According to MVS, the (110) facet of tetragonal In2PdZr (space group #123) (slab thickness = 6.8 Å) has an electron work function of 4.17 eV.